| Formula | Symmetry | Method | Remark | Result |
|---|---|---|---|---|
| MnAgGa2Te4 (manganese silver gallium telluride) | I-42m, #121 | GGA-PBEsol | - | bulk modulus 41 GPa |
| Ca2CPNIBr | Pm | r2SCAN meta-GGA | doubtful | me* 1.52 m_e |